DFT results

With r2SCAN, we obtain for Sc4HfN5 (scandium hafnium nitride) (C2/m, monoclinic) a volume per atom of 11 Å³ per atom.
Calculations on a (001) slab of KRh2P2 (potassium rhodium phosphide) (I4/mmm, tetragonal) with r2SCAN yield a surface energy of 0.4 J/m2.